According to r2SCAN, the (001) CsNaMoO$_4$·2H$_2$O surface [#19] (Na termination above O) has a surface energy of 0.3 J/m².